DFT results

Calculations on the (110) surface of Sc3InAlN5 (space group I4mm) (8.9 Å film) with PBEsol yield a CBM depth below vacuum of 3.07 eV. With PBE, we obtain for a neutral zirconium-on-aluminum antisite in trigonal Zr4Al2CN (space group P-3m1, #164) (32-atom supercell) an electronic density of states near the Fermi level (within about 0.4 eV) of 0.494 states/eV per atom.